amorphous InGaZnO4 of low density (5.53 g/cm³), Zn atom (neighbours O at 1.95 and 2.02 Å; H at 1.75 Å; nearest metal In at 2.54 Å; 1.55 Å from the defect) at an O vacancy holding one H (charge -1; as H on metal; the missing O was bonded to 2 In, 1 Ga and 1 Zn; nearest metals Zn at 1.6 Å, In at 2.0 Å, In at 2.7 Å, Ga at 3.3 Å and Zn at 3.4 Å) / HSE06 ΔSCF on r2SCAN geometries (remark: not checked against measurements; a learned potential made the glass; metals trap two of the electrons, and in HSE06 such forms are almost never as stable as charge +1; includes a lasting rearrangement of the glass; without the cell's charged background, about 0.2 eV higher per unit of positive charge) / core-level Zn 2p binding-energy shift (relative to its element's mean in the defect-free film): 0.20 eV
gaseous Si(OH)3(OCH(CH3)2) / ωB97X-D3(BJ) / dipole moment: 0.52 D
(2,4-dimethylpentadienyl)(ethylcyclopentadienyl)ruthenium adsorbed on bare θ-TaN(0001), ending in Ta, molecular adsorbate, areal density 1.12 nm⁻² / r2SCAN+rVV10 (remark: the program warned about an electronic state; partly dissociated, with a bond stretched by over 18%; the surface is metastable, as it has a lower form; at best metastable, as a reacted form is lower in r2SCAN+rVV10) / deformation energy of the surface: 0.46 eV / deformation energy of the adsorbate: 9.28 eV / interaction energy of the deformed adsorbate and surface: -15.27 eV / nonlocal dispersion term of the adsorption energy: -1.41 eV
otherwise clean Si0.25Ge0.75(001)-2×1, strained to the lattice of Si (−3.0%), reaction Cl* + H* → HCl(g) (recombinative desorption) at neighbouring atoms of two dimers in one row (Si-Cl and Si-H), 2.36 nm² cell / r2SCAN+rVV10 (remark: one random arrangement of the alloy; the saddle may be that of another motion) / zero-point correction to the activation barrier: -0.05 eV